Simulation summary

* CsCrS₂ in Immm, FM ordering: GGA-PBEsol density of states within about 0.4 eV of the Fermi energy 0.738 states/eV per atom, spin polarisation near the Fermi level 23.04 %, largest on-site spin moment 0.335 μB
* Zr₂NiSi₃ in Fmmm: vdW-DF2 density of states within about 0.4 eV of the Fermi energy 0.318 states/eV per atom
* HfIrSi in Pnma: optB88-vdW density of states within about 0.4 eV of the Fermi energy 0.506 states/eV per atom
* ordered Sc₂P₀.₅As₀.₅Bi in Imma, ordering with C2/m symmetry, 62% of pairs unlike: GGA-PBEsol density of states within about 0.4 eV of the Fermi energy 0.272 states/eV per atom, E_rel (reference: P2/m ordering, 46% unlike pairs) 48.85 meV atom⁻¹